DFT results

Ge₂TeSe(112̄0) in R3m, 8.1 Å thin film / DFT-PBE / calculated band-gap energy: 0.63 eV
Sc₂InN₃(101̄0) in P3̄m1, 11.1 Å thin film / RPBE / calculated band-gap energy: 0.42 eV